Calculated properties

## the gas-phase dissociative electron attachment e⁻ + InMe2(NMe3) → InMe(NMe3) + CH3⁻
r2SCAN-D4//ωB97X-D3(BJ) results
remark: not checked against measurements
thermochemical threshold energy at 0 K: 1.37 eV

## gaseous SI2, name: sulfur diiodide
PBE0-D3(BJ)//ωB97X-D3(BJ) results
adiabatic ionization energy: 8.54 eV

## SiMe3(NHSiMe3) adsorbed on bare Rh(111), adsorbed as the whole molecule, 1.01 per square nanometre
r2SCAN+rVV10 results
remark: this method missed its lab check; at best metastable, as a reacted form is lower in r2SCAN+rVV10
adsorption energy (negative if bound): -1.13 eV

## monoclinic gallium sesquioxide, gallium self-interstitial, charge +2, spin 1/2, about Cs symmetry, nucleus: O with 3 Ga at 1.82 to 1.84 Å, 1.82 Å from the atom with the most spin
r2SCAN on HSE06 geometries results
remark: this charge is never the stable one
quadrupole coupling eQVzz/h of ¹⁷O: 6.04 MHz
net spin on the atom (in its Voronoi cell): 0.055 electrons

## amorphous TiO2 film surface with an areal OH density of 4.1/nm², reaction O-H* + HfCp2Me2 → O-Hf(C5H5)Me2* + CpH (HfCp2Me2 = bis(cyclopentadienyl)dimethylhafnium), cell footprint 1.46 nm², gas pressure set to 10 Pa
transition-state theory on optB88-vdW//r2SCAN+rVV10 results
remark: r2SCAN+rVV10 missed its lab check on sticking probabilities; one patch of a glass that a learned potential made; with estimated vibrations
log10 of the net rate per site in s⁻¹, ignoring competing reactions (150 °C): -0.8
log10 of the net rate per site in s⁻¹, ignoring competing reactions (250 °C): -1.0
log10 of the net rate per site in s⁻¹, ignoring competing reactions (350 °C): -1.2
log10 of the net rate per site in s⁻¹, ignoring competing reactions (450 °C): -1.4

## PH3 on the Ti-ended clean TiN(111) slab, adsorbed as the whole molecule, 1.08 per square nanometre
RPBE results
remark: the same calculation in r2SCAN+rVV10 missed its lab check; the slab's magnetism is unchecked; at best metastable, as a reacted form is lower in r2SCAN+rVV10
adsorption energy (negative if bound): -0.71 eV

## additional cesium atom in the amorphous SiO2 matrix, q = +1, mean over supercells
r2SCAN meta-GGA results
remark: this method missed its lab check; a learned potential made the glass
barrier to migrate 10 Å from its lowest site: 1.88 eV

## RuAl(110) (clean surface), surface Ru atom (bonded to H, 6 Al and 4 Ru, and to Si of the adsorbate; 0.1 Å above the adsorbate-free surface's top heavy atom; one of 2 alike) beside reacted trisilylamine (split into H4NSi3 (on Al and Ru) and 5 × H (on Ru)), at a coverage of 1.00/nm²
PBEsol ΔSCF on r2SCAN+rVV10 geometries results
remark: its lab check passed, but had no case like this; its calibration, in a metal, may not carry over; other products may be lower
core-level Ru 3d5/2 binding energy (from the Fermi level, calibrated to one measured line): 278.88 eV

## interstitial H in amorphous In-Ga oxide (In:Ga = 1:5), 180-atom sample no. 8
r2SCAN meta-GGA results
remark: a learned potential made the glass; not checked against measurements; the RPA puts such levels lower in energy
transition level below conduction band (+1/-1, between each charge's most stable site, counting only the hydride at -1): -0.69 eV
transition level below conduction band (+1/-1, between each charge's most stable site): -0.38 eV

## amorphous In-Ga-Zn oxide (In:Ga:Zn = 1:1:2), Zn atom (bonded to 3 O; to 4 O without the defect; 2.62 Å from the defect) at an O vacancy holding one H (charge -1; as H on metal; the missing O was bonded to 1 Ga and 2 Zn; nearest metals Ga at 1.8 Å, Zn at 2.0 Å, Zn at 2.6 Å, Zn at 3.2 Å and Zn at 3.7 Å)
r2SCAN meta-GGA results
remark: such values missed their lab check; a learned potential made the glass; it may ionize in a larger cell; metals trap two of the electrons, and in HSE06 such forms are almost never as stable as charge +1; includes a lasting rearrangement of the glass
quadrupole coupling C_Q of ⁶⁷Zn: 47.7 MHz
field-gradient asymmetry η: 0.66

## dissociative electron attachment to gas-phase InCl(OH) yielding Cl⁻ and In(OH)
CCSD(T)//ωB97X-D3(BJ) results
remark: not checked against measurements
thermochemical threshold energy at 0 K: -1.62 eV

## H2S adsorbate on an AlN(10-10) slab whose top Al each carry one F and whose top N each carry one H, adsorbed as the whole molecule, 1.08 per square nanometre
r2SCAN+rVV10 results
remark: not checked against measurements
adsorption energy (negative if bound): -0.47 eV

## first transition state in the aqueous cleavage of the Ge-Ge bond of Ge(OH)3-GeH3 (a cluster model of germanium) by water, 3 further explicit waters, in pure water, associative path; at this point: Ge-O forms and 2 H transfers
ωB97M-V/SMD//B3LYP-D4 results
Ge-Ge Wiberg bond order (bond to the leaving group): 0.88
intrinsic atomic orbital charge on the central Ge: 1.35 e
intrinsic atomic orbital charge on the leaving Ge: 0.21 e
Ge-O Wiberg bond order (forming bond): 0.48

## zinc monoxide, substitutional arsenic impurity at the zinc site, S = 1/2 center, net charge +2, symmetry ~C3v
r2SCAN on HSE06 geometries results
remark: this charge is never the stable one
net spin on all the As atoms: 0.21 electrons
net spin on all the O atoms: 0.70 electrons
net spin on all the Zn atoms: 0.10 electrons

## a regular Al-O bond near the interface of Al2O3 on Al0.25Ga0.75N(0001), 1.6 Å into the amorphous Al2O3 from interface 1, the Ga face, (0001), of Al0.25Ga0.75N against Al2O3, total charge 0, reaction: among the atoms of Al-O + H2O, a step that breaks Ga-O, O-Al, O-Al, Al-O and O-H and forms Ga-O, Al-O, O-H, O-Al, Al-O, Al-O and Al-O
HISS results
remark: one path at one site in one model; not checked against measurements
energy of the initial state relative to the neutral site alone and H2O in the gas: 1.42 eV
energy of the final state relative to the neutral site alone and H2O in the gas: 0.82 eV

## the reaction SiH2Cl* → SiHCl* + H* on Si-terminated NiSi2(111)
rev-vdW-DF2 results
remark: this method missed its lab check
activation barrier from the adsorbed reactant: 0.72 eV

## bare Si(100) in the p(2×2) buckled-dimer reconstruction, surface Si atom (bonded to 3 Si, and to Al of the adsorbate; 0.3 Å below the adsorbate-free surface's top heavy atom) beside intact adsorbed Al(NMe2)3, at a coverage of 0.85/nm²
PBEsol ΔSCF on r2SCAN+rVV10 geometries results
remark: its lab check passed, but had no case like this
core-level Si 2p3/2 binding energy (from the vacuum level of the adsorbate-free surface, calibrated to one measured line): 104.11 eV
core-level Si 2p3/2 binding-energy shift (relative to the substrate's own line): -0.23 eV

## am-SiO2 with a surface OH concentration of 4.1 per nm², C atom (in a molecule with no bond to the surface; bonded to 2 C and N) of intact adsorbed aniline, at a coverage of 0.69/nm²
r2SCAN+rVV10 results
remark: one small patch, and a learned potential made the glass; the surface is metastable, as it has a lower form
bond length C-C: 1.39 Å
bond length C-N: 1.41 Å
height above the adsorbate-free surface's top heavy atom: -1.0 Å

## Ge-doped tetragonal Hf0.5Zr0.5O2 (P42/nmc) with 6.25% of the cation sites substituted, lattice-matched to the polar phase's (001) plane under -3% biaxial strain, own minimum-energy orientation, cation disorder from a single Hf15Zr15Ge2O64 SQS
r2SCAN+rVV10 results
remark: not checked against measurements; the tetragonal cell is distorted, and is tetragonal only on average
mean optical permittivity: 4.81

## amorphous In-Zn oxide (In:Zn = 1:1), O atom (neighbours Zn at 1.97 Å (which has 4 O), Zn at 2.04 Å (4 O), In at 2.09 Å (5 O), In at 2.18 Å (6 O); 2.69 Å from the defect) at an O vacancy holding one H (charge +1; as H on metal; the missing O was bonded to 2 In and 1 Zn; nearest metals In at 2.0 Å, Zn at 2.1 Å, In at 2.2 Å, In at 3.1 Å and Zn at 3.7 Å)
HSE06 ΔSCF on r2SCAN geometries results
remark: not checked against measurements; a learned potential made the glass; without the cell's charged background, about 0.2 eV higher per unit of positive charge
core-level O 1s binding-energy shift (relative to its element's mean in the defect-free film): -0.16 eV

## bare Ru(0001) slab, reaction RuCp2 → C10H9Ru* + H* (by C-H scission; RuCp2 = bis(cyclopentadienyl)ruthenium) at a full inhibitor layer of butylphosphonic acid (bound by BuPO3H2 → PC4H10O3* + ½ H2; 5.7 per nm²), less one molecule per cell,, supercell area of 1.57 nm²
optB88-vdW//r2SCAN+rVV10 results
remark: not checked against measurements; the reference layer relaxed to a lower form
reaction energy (from the separated reactants to the adsorbed products): 1.09 eV

## e + AlH3(C2H4) → H + AlH2(C2H4)+ + 2e (dissociative ionization, gas phase)
CCSD(T)//ωB97X-D3(BJ) results
remark: not checked against measurements
thermochemical threshold energy at 0 K: 9.68 eV

## bare W(110), reaction Mo(CO)6 → Mo(CO)5* + CO* at a full inhibitor layer of benzaldehyde (bound by benzaldehyde → C7H5O* + ½ H2; 2.0 per nm²), less one molecule per cell,, 1.48 nm² cell
r2SCAN+rVV10 results
remark: not checked against measurements
reaction energy (from the separated reactants to the adsorbed products): -6.12 eV

## O interstitial in low-density amorphous InGaZnO4 (5.53 g/cm³), at a site where it rests at charge 0 as a peroxide ion, with O bonded to Zn at 2.05 Å, Zn at 2.05 Å, Zn at 2.35 Å, and O bonded to Zn at 2.14 Å, In at 2.20 Å, In at 2.26 Å
HSE06 (relaxed in HSE06) results
remark: a learned potential made the glass; not checked against measurements, and a related check on crystals missed; the RPA puts such levels lower in energy; one site in one model
transition level below conduction band (0/-2): 1.03 eV